DFT results

[PBEsol] Y2TeS [P6_3/mmc]: density of states within about 0.4 eV of the Fermi level = 0.313 states/eV per atom
[r2SCAN] Cd2Si2PAs3 [C2]: volume = 23 Å³/atom
[PBEsol] SnHgSr [P6_3mc]: density of states within about 0.2 eV of the Fermi level = 0.138 states/eV per atom
[r2SCAN] Co2RhFe(100) surface [I-4m2], 5.4 Å film: mean distance to the nearest neighbour = 2.505 Å, distance between the film's outermost nuclei = 3.686 Å, shortest distance between two atoms = 2.461 Å
[HSE06] Ga2Nb3Ti, slab model of the (010) surface, about 13 Å thick (on the ordered crystal's own axes), with In for the outermost Ga: work function = 4.5 eV
[PBEsol] GaLa3Si(010) surface [P2_1/m], 9.7 Å film: work function = 3.1 eV
[HSE06] Ga3AlIn6P10 [Pm]: calculated band gap = 1.6 eV
[rVV10] LiZnCl3 [Cmc21], sheet, 2 layers: electron effective mass = 0.45 m_e